Task: estimate the PET-OMat-S+D3(BJ) (machine-learned potential) result for Sb3AsSe6 (P21/m) (remark: without LO-TO splitting).
Answer: highest zone-center phonon 239 cm-1